Computed values

DFT-r2SCAN run on interface between AuGa2 and BeTe(001) finished: interface energy = 0.513 J/m²
DFT-r2SCAN run on interface between In and BP(110) finished: interface energy = 1.37 J/m²
DFT-r2SCAN run on interface between In and Si(110) finished: interface energy = 0.597 J/m²
DFT-r2SCAN run on interface between NiGe and InAlP2(001) finished: interface energy = 0.992 J/m²